Simulation summary

When ordered AgHg0.5Zn0.5F3 (P21/c) is calculated with r2SCAN, the F 2p PDOS per atom integrated over occupied states is 5.7 and the centre of gravity of the occupied F 2p states with respect to the top of the valence band is -3.67 eV.

We ran r2SCAN on Ca6AgGa2 (P42/mnm) and found that its Ag 4d PDOS per atom integrated over occupied states is 9.9, its Ag 4d-band center vs. EF (occupied states) is -5.39 eV, its Ga 4s PDOS per atom integrated over occupied states is 1.7, its Ga 4s-band center vs. EF (occupied states) is -5.74 eV, its Ga 4p PDOS per atom integrated over occupied states is 3.7 and its Ga 4p-band center vs. EF (occupied states) is -1.20 eV.

When Sc2Mg3Ag2 (C2/m) is calculated with r2SCAN, the Sc 3d PDOS per atom integrated over occupied states is 1.9, the Sc 3d-band center vs. EF (occupied states) is -1.35 eV, the Ag 4d PDOS per atom integrated over occupied states is 9.8 and the Ag 4d-band center vs. EF (occupied states) is -5.58 eV.

When Na2CuInF7 (Pnma) is calculated with r²SCAN+U, the Cu 3d PDOS per atom integrated over occupied states is 9.1, the centre of gravity of the occupied Cu 3d states with respect to the top of the valence band is -2.88 eV, the In 5s PDOS per atom integrated over occupied states is 0.4, the centre of gravity of the occupied In 5s states with respect to the top of the valence band is -5.37 eV, the In 5p PDOS per atom integrated over occupied states is 0.5 and the centre of gravity of the occupied In 5p states with respect to the top of the valence band is -3.77 eV.

When Sc6GeSi2Se3 (C2/m) is calculated with r2SCAN, the Si 3p PDOS per atom integrated over occupied states is 3.4, the Si 3p-band center vs. EF (occupied states) is -1.66 eV, the Se 4p PDOS per atom integrated over occupied states is 4.8 and the Se 4p-band center vs. EF (occupied states) is -4.16 eV.

We ran r²SCAN+U on YMnW2O8 (P-1) and found that its O 2p PDOS per atom integrated over occupied states is 4.9 and its centre of gravity of the occupied O 2p states with respect to the top of the valence band is -5.08 eV.

When NbS2 (R-3m) is calculated with r²SCAN+rVV10, the Nb 4d PDOS per atom integrated over occupied states is 4.0, the S 3p PDOS per atom integrated over occupied states is 4.4 and the S 3p-band center vs. EF (occupied states) is -3.71 eV.

When Tl2V5O13 (I4mm) is calculated with r²SCAN+U, the O 2p PDOS per atom integrated over occupied states is 4.7 and the centre of gravity of the occupied O 2p states with respect to the top of the valence band is -3.83 eV.

We ran r2SCAN on ThWB4 (Cmmm) and found that its Th 6d PDOS per atom integrated over occupied states is 2.5, its Th 6d-band center vs. EF (occupied states) is -4.24 eV, its Th 5f PDOS per atom integrated over occupied states is 0.7, its Th 5f-band center vs. EF (occupied states) is -2.50 eV, its W 5d PDOS per atom integrated over occupied states is 4.7 and its W 5d-band center vs. EF (occupied states) is -3.50 eV.

When InSnCl3 (R-3) is calculated with r²SCAN+rVV10, the In 5s PDOS per atom integrated over occupied states is 1.8, the centre of gravity of the occupied In 5s states with respect to the top of the valence band is -2.19 eV, the In 5p PDOS per atom integrated over occupied states is 0.9, the Sn 5s PDOS per atom integrated over occupied states is 1.9, the centre of gravity of the occupied Sn 5s states with respect to the top of the valence band is -4.98 eV and the Sn 5p PDOS per atom integrated over occupied states is 1.4.

We ran r2SCAN on KPO3 (Pnma) and found that its K 3p PDOS per atom integrated over occupied states is 6.0, its centre of gravity of the occupied K 3p states with respect to the top of the valence band is -10.81 eV, its P 3p PDOS per atom integrated over occupied states is 1.2, its centre of gravity of the occupied P 3p states with respect to the top of the valence band is -5.36 eV, its O 2p PDOS per atom integrated over occupied states is 5.0 and its centre of gravity of the occupied O 2p states with respect to the top of the valence band is -2.62 eV.

When Tl3Bi2InSe6 (C2/m) is calculated with r²SCAN+rVV10, the Tl 6s PDOS per atom integrated over occupied states is 1.9, the centre of gravity of the occupied Tl 6s states with respect to the top of the valence band is -4.70 eV, the Tl 6p PDOS per atom integrated over occupied states is 1.0, the Bi 6s PDOS per atom integrated over occupied states is 2.0, the centre of gravity of the occupied Bi 6s states with respect to the top of the valence band is -10.32 eV and the Bi 6p PDOS per atom integrated over occupied states is 2.3.

We ran r2SCAN on NbMnP2 (Pnma) and found that its Nb 4d PDOS per atom integrated over occupied states is 4.4, its Nb 4d-band center vs. EF (occupied states) is -3.38 eV, its Mn 3d PDOS per atom integrated over occupied states is 5.7, its Mn 3d-band center vs. EF (occupied states) is -3.09 eV, its P 3p PDOS per atom integrated over occupied states is 3.7 and its P 3p-band center vs. EF (occupied states) is -4.33 eV.

When CaFeO3 (Pnma) is calculated with r²SCAN+U, the Fe 3d PDOS per atom integrated over occupied states is 5.6, the Fe 3d-band center vs. EF (occupied states) is -6.18 eV, the O 2p PDOS per atom integrated over occupied states is 5.1 and the O 2p-band center vs. EF (occupied states) is -2.86 eV.

We ran r²SCAN+rVV10 on Eu4OCl6 (P63mc) and found that its Cl 3p PDOS per atom integrated over occupied states is 5.4 and its centre of gravity of the occupied Cl 3p states with respect to the top of the valence band is -5.97 eV.

When Ti8WGa2 (C2/m) is calculated with r2SCAN, the Ga 4p PDOS per atom integrated over occupied states is 2.7 and the Ga 4p-band center vs. EF (occupied states) is -2.40 eV.